{"formula": "GeO2/Ge(001)", "case": "Ge atom (bonded to 1 H at 1.51 Å and 3 O at 1.73 to 1.77 Å; 3.7 Å into the amorphous GeO2 from the interface) in a stack", "xc": "HSE06 hybrid DFT", "remark": "one small model of the interface", "IAO-derived net atomic charge q(Ge) in the ground state [e]": 1.39}